Compound & Case & Functional & Remark & Result \\
\hline
a-HfO$_{2}$ slab with 6.7 surface OH per nm² & reaction O-H* + HfCl4 → O-HfCl3* + HCl at a full inhibitor layer of dichlorodimethylsilane (bound by SiMe2Cl2 + H* → SiC2H6Cl* + HCl; 3.3 per nm²), 1.19 nm² supercell, gas pressure 10 Pa & transition-state theory on ωB97M-V//r²SCAN+rVV10 & not checked against measurements; one patch of a glass that a learned potential made; with estimated vibrations & Arrhenius activation energy of the reaction from the adsorbed state (250 °C) 1.98 eV; log10 of the rate constant of the reaction from the adsorbed state in s⁻¹ (250 °C) -5.9; log10 of the reverse rate constant in s⁻¹ (250 °C) -1.4; Arrhenius activation energy of desorption of the gaseous product (250 °C) 0.17 eV; log10 of the rate constant of desorption of the gaseous product in s⁻¹ (250 °C) 12.6; log10 of the reaction probability per collision (250 °C) -16.5 \\
bare Ru(10-10) & inhibitor layer of (dimethylamino)trimethylsilane (bound by SiMe3(NMe2) → SiC5H14N* + ½ H2), 0.92 nm² cell, 1.1 molecules per nm² & r²SCAN+rVV10 & - & work function 3.34 eV \\